First-principles data

When a neutral C-site vacancy (V_C) in Ta3Al2C [P4_132, #213] (C-rich limit) is calculated with r2SCAN meta-GGA, the formation energy before geometry optimization is 1.92 eV and the ΔM_tot is 0.0 Bohr magnetons. When Sr vacancy in Sr2TeF2 [I4/mmm] is calculated with r2SCAN with HSE06 band edges (remark: further charges may be stable), the zero-phonon line (ZPL) for electron capture at q = -1 is 2.30 eV.